- BaMgHgAs2 (Pnma): r²SCAN+rVV10 formation energy -0.8 eV per atom
- orthorhombic FeK$_{2}$Se$_{2}$ (Ibam): r²SCAN+rVV10 maximum on-site magnetic moment 3.35 μB, J$_{s}$ 0.00 T, ferromagnetic stabilization energy relative to the lowest competing magnetic order -2 meV per magnetic atom
- trigonal Mn$_{2}$CoF$_{6}$ (P$\bar{3}$1m): r²SCAN+U maximum on-site magnetic moment 4.27 μB, J$_{s}$ 0.74 T, ferromagnetic stabilization energy relative to the lowest competing magnetic order -25 meV per magnetic atom
- monoclinic Fe$_{3}$Zn$_{2}$O$_{6}$ (C2/m): r²SCAN+U net magnetization 0.5 μB per atom